crystal, space group, system, theory, remark, result
Cu2HgS2Se2Ti, Fmm2, -, SevenNet-0 (machine-learned potential), -, formation energy -0.5 eV/atom
LiBi3O8, C2/m, -, hybrid DFT (HSE06), doubtful, calculated Eg^dir 0.988 eV
BeMn4Se3Te2, Imm2, -, DFT (r2SCAN), not the ground state, atomic volume 26 A^3/atom
In2Ir, Fddd, -, DFT (r2SCAN), -, lattice parameter a 5.360 angstrom; b-axis lattice constant 9.895 angstrom; lattice constant c 18.07 angstrom; density 11.69 g/cm³; avg. NN distance rNN 2.736 angstrom; shortest In–neighbor distance in the first coordination shell 2.703 angstrom
Pt2Si3, P63/mmc, -0.5% strain applied along the [11-20] axis, DFT (r2SCAN), -, R(589 nm) 42.94 %; 589 nm refractive index 2.687; extinction coefficient k at 589 nm 2.290; 193 nm refractive index 2.003; extinction coefficient k at 193 nm 1.871
Cd3MgSe3Te, Amm2, in the unit cell of MgZn3Se3Te, DFT (r2SCAN), "doubtful: a control may not isolate what it is meant to, or may not be quite as described", electron effective mass 0.15 mₑ
Ga2GePbY3, Cm, -, mBEEF, doubtful: it includes the strain energy of another functional's geometry, formation energy -0.7 eV/atom
platinum pernitride, Pa-3, +1.5% strain applied along the [001] axis, mTASK, -, calculated Eg 1.7 eV
Al2Mo5W, P-4m2, -, hybrid DFT (HSE06), -, "near-Fermi-level density of states (DOS, window half-width ≈ 0.2 eV) 0.370 states/eV per atom"
B3In2P2Sb3, R3m, -, DFT (r2SCAN), -, "near-Fermi-level density of states (DOS, window half-width ≈ 0.2 eV) 0.214 states/eV per atom"
Bi4As2Se3, P-3m1, +1.5% uniaxial strain along [1-100], r2SCAN+D3(BJ), -, strain energy per atom 1.535 meV per atom; uniaxial tensile stress (negative in compression) 1.192 GPa
La4CoAg2, C2/m, at 8 GPa, WC, -, "near-Fermi-level density of states (DOS, window half-width ≈ 0.2 eV) 0.918 states/eV per atom"